Computed values

According to DFT (PBEsol), Ge1 O4 Ti1 (Cmmm) (+1% biaxial strain in (010), no Poisson relaxation) has a mean nearest-neighbour (NN) spacing of 1.926 Å, a minimum first-shell coordination distance d_min of O of 1.907 Å and a longest O–X distance (X = first-shell neighbor) of 1.990 Å.